optB88-vdW on rev-vdW-DF2 geometries predicts that an ordered monolayer of the amine C4H11N (R-NH2 → RNH2*, R = butyl) on clean Ta-terminated θ-TaN(0001) (grafting density 5.38 molecules/nm², 2 per simulation cell) (remark: this kind of calculation missed its lab check; such changes were mostly too negative; noisy by about 0.05 eV) has a Φ$_{coated}$ − Φ$_{uncoated}$ of -3.15 eV.
rev-vdW-DF2 on r²SCAN+rVV10 geometries gives one Xe atom on free-standing monolayer h-BN with a 16-atom hole (four rings, fused as in pyrene) whose 10 rim atoms each carry one H (side-asymmetric relaxed defect, upper side defined by convention) (remark: r2SCAN+rVV10 missed its lab check on the few such cases measured; partly strain, at r2SCAN+rVV10's lattice constant) a diffusion barrier through the layer from the upper-side physisorption well of 0.070 eV.